VMn2Ru3 intermetallic in P4/mmm
functional: DFT-r2SCAN
states at the Fermi level: 0.38 per eV per atom

YMgGa3 intermetallic in I-4m2
functional: DFT-r2SCAN
states at the Fermi level: 0.48 per eV per atom

rubidium cadmium arsenide (RbCd4As3) in R-3m
functional: r2SCAN+rVV10
states at the Fermi level: 0.012 per eV per atom

Ca2Rh3ZnGa4 intermetallic in P-4m2
functional: DFT-r2SCAN
states at the Fermi level: 0.49 per eV per atom

magnesium chromium titanium sulfide (Mg2CrTi3S8) in R-3m
functional: DFT-r2SCAN
states at the Fermi level: 0.49 per eV per atom

Ru4Al3Si in R-3m
functional: DFT-r2SCAN
states at the Fermi level: 0.64 per eV per atom

CsCl-type nickel monosilicide
functional: DFT-r2SCAN
states at the Fermi level: 0.21 per eV per atom

ZrPdCuGa intermetallic in F-43m
functional: DFT-r2SCAN
states at the Fermi level: 0.34 per eV per atom

scandium rhodium silicide (Sc3Rh2Si2) in Pbcm
functional: DFT-r2SCAN
states at the Fermi level: 0.61 per eV per atom

Ta2FeAl3 intermetallic in P63/mmc
functional: DFT-r2SCAN
states at the Fermi level: 0.36 per eV per atom

Au2InSn in Pm
functional: DFT-r2SCAN
states at the Fermi level: 0.33 per eV per atom

HfNb8 intermetallic in C2/m
functional: DFT-r2SCAN
states at the Fermi level: 1.36 per eV per atom

tantalum manganese aluminum carbide (Ta2Mn4Al3C3) in C2/c
functional: DFT-r2SCAN
states at the Fermi level: 0.41 per eV per atom

Ca2La2Rh intermetallic in P4/mmm
functional: DFT-r2SCAN
states at the Fermi level: 0.86 per eV per atom

HfZr3Ni2 intermetallic in P4mm
functional: DFT-r2SCAN
states at the Fermi level: 0.72 per eV per atom

Co5Ru intermetallic in Cm
functional: DFT-r2SCAN
states at the Fermi level: 0.65 per eV per atom

YMo2Ga4 intermetallic in I4/mmm
functional: DFT-r2SCAN
states at the Fermi level: 0.45 per eV per atom

Y2CoSn2 intermetallic in C2/m
functional: DFT-r2SCAN
states at the Fermi level: 0.42 per eV per atom

BaAgZnBi2 intermetallic in I-4m2
functional: r2SCAN+rVV10
states at the Fermi level: 0.35 per eV per atom

LaY3Co8 intermetallic in R3m
functional: DFT-r2SCAN
states at the Fermi level: 0.61 per eV per atom

AgAu6Bi intermetallic in P4/mmm
functional: DFT-r2SCAN
states at the Fermi level: 0.30 per eV per atom

TiW in Fd-3m
functional: DFT-r2SCAN
states at the Fermi level: 1.38 per eV per atom

GeNb3S6 in P63/mcm
functional: DFT-r2SCAN
states at the Fermi level: 0.29 per eV per atom

Ti5NbC6 in C2/m
functional: DFT-r2SCAN
states at the Fermi level: 0.19 per eV per atom

Pd9AgZn2 intermetallic in P4/mmm
functional: DFT-r2SCAN
states at the Fermi level: 0.94 per eV per atom

Ti4FeRu5 intermetallic in P4/mmm
functional: DFT-r2SCAN
states at the Fermi level: 0.27 per eV per atom

ZrPd3Zn2 in P4/mmm
functional: DFT-r2SCAN
states at the Fermi level: 0.38 per eV per atom

lanthanum indium sulfide (LaIn2S4) in Cmcm
functional: DFT-r2SCAN
states at the Fermi level: 0.24 per eV per atom

Rh14IrPt in Amm2
functional: DFT-r2SCAN
states at the Fermi level: 1.37 per eV per atom

MgHf2ZrRh4 in R-3m
functional: DFT-r2SCAN
states at the Fermi level: 0.76 per eV per atom

titanium rhodium iridium boride (Ti7Rh4Ir2B8) in Pm
functional: DFT-r2SCAN
states at the Fermi level: 0.38 per eV per atom

Ca2MgScS4 in P2/m
functional: DFT-r2SCAN
states at the Fermi level: 0.29 per eV per atom